According to r2SCAN meta-GGA, Pt2AgB [R3m] has a D<sub>calc</sub> of 14.70 g/cc, a mean nearest-neighbour distance of 2.328 Å, a unit-cell parameter a of 3.121 Å, a length of lattice vector c of 20.45 Å and an average Pt-site bond length (3 nearest neighbors) of 2.148 Å.
According to r2SCAN meta-GGA, IrPtAl<sub>2</sub> intermetallic [#123] has a D<sub>calc</sub> of 13.17 g/cc, a mean nearest-neighbour distance of 2.645 Å, a unit-cell parameter a of 4.027 Å, a length of lattice vector c of 3.429 Å and an average Ir-site bond length (8 nearest neighbors) of 2.645 Å.
According to r2SCAN meta-GGA, cadmium tin selenide (CdSnSe<sub>2</sub>) [#123] has a D<sub>calc</sub> of 6.464 g/cc, a mean nearest-neighbour distance of 2.918 Å, a unit-cell parameter a of 4.138 Å, a length of lattice vector c of 5.837 Å and an average Cd-site bond length (6 nearest neighbors) of 2.923 Å.
At the r2SCAN+D3(BJ) level, AsBi<sub>5</sub> [#8] shows a D<sub>calc</sub> of 9.027 g/cc, a mean nearest-neighbour distance of 2.900 Å, a unit-cell parameter a of 12.40 Å, a unit-cell edge length b of 4.327 Å, a length of lattice vector c of 8.642 Å and an angle β between the conventional lattice vectors a and c of 117.3 °.
At the r2SCAN meta-GGA level, RuIrNiAl3 [P3m1] shows a D<sub>calc</sub> of 9.337 g/cc, a mean nearest-neighbour distance of 2.524 Å, a unit-cell parameter a of 4.174 Å, a length of lattice vector c of 5.104 Å and an average Ir-site bond length (8 nearest neighbors) of 2.559 Å.
According to DFT (PBEsol), Zn<sub>2</sub>In intermetallic [#63] has a D<sub>calc</sub> of 7.587 g/cc, a mean nearest-neighbour distance of 2.788 Å, a unit-cell parameter a of 4.073 Å, a length of lattice vector c of 4.148 Å and a mean first-shell distance at the Zn site of 3.021 Å.
According to DFT (PBEsol), PdIr7Si4 [I-42m] has a D<sub>calc</sub> of 14.79 g/cc, a mean nearest-neighbour distance of 2.415 Å, a unit-cell parameter a of 5.598 Å, a length of lattice vector c of 11.21 Å and a mean first-shell distance at the Ir site of 2.634 Å.
According to r2SCAN meta-GGA, FeAu<sub>2</sub>Cu intermetallic [#123] has a D<sub>calc</sub> of 14.37 g/cc, a mean nearest-neighbour distance of 2.711 Å, a unit-cell parameter a of 2.841 Å, a length of lattice vector c of 7.346 Å and an average Au-site bond length (12 nearest neighbors) of 2.762 Å.
According to HSE06 hybrid DFT, B3 ZnO (-1.6% [110] uniaxial strain) has a D<sub>calc</sub> of 5.692 g/cc, a mean nearest-neighbour distance of 1.975 Å, a d<sub>min</sub>(O–first shell) of 1.975 Å, a longest O bond length in the first coordination shell of 1.977 Å and an average strain perpendicular to the loading direction of 0.554 %. Measurements on unstrained ZnO (hexagonal (6mm), P63mc) find a density of 5.68 g/cm³ (single crystal).
According to r2SCAN+D3(BJ), hexagonal GaTe [#194] has a D<sub>calc</sub> of 5.398 g/cc, a mean nearest-neighbour distance of 2.545 Å, a unit-cell parameter a of 4.077 Å, a length of lattice vector c of 16.87 Å and an average Te-site bond length (3 nearest neighbors) of 2.665 Å. Experiment gives it a = 4.06, c = 16.96 Å (GaS type). Experiment gives GaTe (monoclinic, C2/m) a density of 5.44 g/cm³.
At the r2SCAN meta-GGA level, Ge3As4 [P-43m] shows a D<sub>calc</sub> of 5.270 g/cc, a mean nearest-neighbour distance of 2.472 Å, a unit-cell parameter a of 5.463 Å and an average Ge-site bond length (4 nearest neighbors) of 2.472 Å.
According to r2SCAN meta-GGA, Y<sub>2</sub>HfNiCu<sub>2</sub>Al<sub>3</sub> [#38] has a D<sub>calc</sub> of 6.469 g/cc, a mean nearest-neighbour distance of 2.631 Å, a unit-cell parameter a of 3.960 Å, a unit-cell edge length b of 11.88 Å, a length of lattice vector c of 6.797 Å and an average Hf-site bond length (11 nearest neighbors) of 2.941 Å.
At the r2SCAN meta-GGA level, PbSiO4 [P-421m] shows a D<sub>calc</sub> of 7.811 g/cc, a mean nearest-neighbour distance of 1.844 Å, a unit-cell parameter a of 4.550 Å, a length of lattice vector c of 6.146 Å and an average Pb-site bond length (6 nearest neighbors) of 2.137 Å.
According to DFT (PBEsol), RbPBr<sub>6</sub> [#12] has a D<sub>calc</sub> of 3.690 g/cc, a mean nearest-neighbour distance of 2.513 Å, a unit-cell parameter a of 10.75 Å, a unit-cell edge length b of 7.741 Å, a length of lattice vector c of 7.962 Å and an angle β between the conventional lattice vectors a and c of 126.0 °.
According to HSE06 hybrid DFT, magnesium manganese mercury telluride (MgMn<sub>2</sub>Hg<sub>2</sub>Te<sub>5</sub>) [#44] (remark: not the ground state) has a D<sub>calc</sub> of 5.739 g/cc, a mean nearest-neighbour distance of 2.789 Å, a unit-cell parameter a of 4.599 Å, a unit-cell edge length b of 4.600 Å, a length of lattice vector c of 32.10 Å and an average Mn-site bond length (4 nearest neighbors) of 2.771 Å.
According to r2SCAN meta-GGA, lead silicide (PbSi<sub>3</sub>) [#12] has a D<sub>calc</sub> of 4.972 g/cc, a mean nearest-neighbour distance of 2.426 Å, a unit-cell parameter a of 13.59 Å, a unit-cell edge length b of 4.093 Å, a length of lattice vector c of 7.091 Å and an angle β between the conventional lattice vectors a and c of 99.29 °.